1. AlN, (110) film, about 11 Å thick, with Ga for the outermost Al: PBEsol CBM depth below vacuum 3.60 eV
2. WMoTe₄ (No. 59), ultrathin sheet, layer count 1: rVV10 CBM depth below vacuum 3.90 eV
3. BeZn2S2Se (Imm2), (010) surface, 16.7 Å film: PBEsol CBM depth below vacuum 3.25 eV
4. Sc₂AlN₃(001) slab (No. 12), 17.7 Å thick: LAK CBM depth below vacuum 2.58 eV
5. BiSi₂NbO₈(100) slab (No. 119), 6.8 Å thick: PBE CBM depth below vacuum 4.57 eV
6. BiSb₃SeTe₅ (No. 8), ultrathin sheet, layer count 1: HSE06@PBE CBM depth below vacuum 4.07 eV
7. Pb₄C₃Ge(11-20) slab (No. 156), 9.8 Å thick: r2SCAN CBM depth below vacuum 4.21 eV
8. Ti2N2O (Cmc21), (110) surface, 20.5 Å film: PBEsol CBM depth below vacuum 2.59 eV
9. InGaSe₂ (No. 156), ultrathin sheet, N = 3 layers: HSE06+D3(BJ) (remark: doubtful) CBM depth below vacuum 4.16 eV
10. InGaPAs (Cm), (010) surface, 4.1 Å film: HSE06@PBE CBM depth below vacuum 3.39 eV
11. Mo₄Se₇S (No. 160), ultrathin sheet, layer count 1: rev-vdW-DF2 (remark: doubtful) CBM depth below vacuum 4.07 eV
12. Cd3Hg3S3TeSe2 (P31m), (10-10) surface, 6.4 Å film: PBE CBM depth below vacuum 4.14 eV